{"compound": "ThRhSi3", "space_group": "I4mm", "method": "r2SCAN meta-GGA", "resistivity temperature coefficient α at 300 K [% per K]": 0.38, "77 K resistivity [μΩ·cm]": 4.3, "resistivity of a 8 nm nanowire along the most favorable of the three axes at 300 K [μΩ·cm]": 39, "current-weighted carrier mean free path ℓ (300 K) [nm]": 6.9, "τ_Drude (300 K) [fs]": 9.9, "electronic thermal conductivity from the Wiedemann–Franz law at 300 K [W/(m·K)]": 24}
{"compound": "Nb2W3Mo2", "space_group": "R-3m", "method": "r2SCAN meta-GGA", "resistivity temperature coefficient α at 300 K [% per K]": 0.38, "77 K resistivity [μΩ·cm]": 0.65, "resistivity of a 8 nm nanowire along the most favorable of the three axes at 300 K [μΩ·cm]": 16, "current-weighted carrier mean free path ℓ (300 K) [nm]": 19, "τ_Drude (300 K) [fs]": 20, "electronic thermal conductivity from the Wiedemann–Franz law at 300 K [W/(m·K)]": 130}
{"compound": "hexagonal Laves phase ZrAl2", "method": "r2SCAN meta-GGA", "resistivity temperature coefficient α at 300 K [% per K]": 0.39, "77 K resistivity [μΩ·cm]": 3.7, "resistivity of a 8 nm nanowire along the most favorable of the three axes at 300 K [μΩ·cm]": 56, "current-weighted carrier mean free path ℓ (300 K) [nm]": 14, "τ_Drude (300 K) [fs]": 32, "electronic thermal conductivity from the Wiedemann–Franz law at 300 K [W/(m·K)]": 21}
{"compound": "LaAgSb2", "space_group": "P4/nmm", "method": "r2SCAN meta-GGA", "resistivity temperature coefficient α at 300 K [% per K]": 0.34, "77 K resistivity [μΩ·cm]": 6.6, "resistivity of a 8 nm nanowire along the most favorable of the three axes at 300 K [μΩ·cm]": 44, "current-weighted carrier mean free path ℓ (300 K) [nm]": 11, "τ_Drude (300 K) [fs]": 8.0, "electronic thermal conductivity from the Wiedemann–Franz law at 300 K [W/(m·K)]": 25}
{"compound": "PdTi2S4", "space_group": "C2/m", "method": "r2SCAN meta-GGA", "resistivity temperature coefficient α at 300 K [% per K]": 0.38, "77 K resistivity [μΩ·cm]": 12, "resistivity of a 8 nm nanowire along the most favorable of the three axes at 300 K [μΩ·cm]": 130, "current-weighted carrier mean free path ℓ (300 K) [nm]": 6.3, "τ_Drude (300 K) [fs]": 15, "electronic thermal conductivity from the Wiedemann–Franz law at 300 K [W/(m·K)]": 8.8}
{"compound": "Sm2Pd2Pb", "space_group": "P4/mbm", "method": "r2SCAN meta-GGA", "resistivity temperature coefficient α at 300 K [% per K]": 0.34, "77 K resistivity [μΩ·cm]": 7.1, "resistivity of a 8 nm nanowire along the most favorable of the three axes at 300 K [μΩ·cm]": 30, "current-weighted carrier mean free path ℓ (300 K) [nm]": 5.6, "τ_Drude (300 K) [fs]": 9.3, "electronic thermal conductivity from the Wiedemann–Franz law at 300 K [W/(m·K)]": 22}
{"compound": "Ti4SiN2", "space_group": "Cmcm", "method": "r2SCAN meta-GGA", "resistivity temperature coefficient α at 300 K [% per K]": 0.43, "77 K resistivity [μΩ·cm]": 3.7, "resistivity of a 8 nm nanowire along the most favorable of the three axes at 300 K [μΩ·cm]": 37, "current-weighted carrier mean free path ℓ (300 K) [nm]": 3.8, "τ_Drude (300 K) [fs]": 11, "electronic thermal conductivity from the Wiedemann–Franz law at 300 K [W/(m·K)]": 15}
{"compound": "Sr2IrPt3Al4", "space_group": "P-4m2", "method": "PBEsol + spin-orbit coupling", "resistivity temperature coefficient α at 300 K [% per K]": 0.36, "77 K resistivity [μΩ·cm]": 4.9, "resistivity of a 8 nm nanowire along the most favorable of the three axes at 300 K [μΩ·cm]": 39, "current-weighted carrier mean free path ℓ (300 K) [nm]": 7.1, "τ_Drude (300 K) [fs]": 13, "electronic thermal conductivity from the Wiedemann–Franz law at 300 K [W/(m·K)]": 26}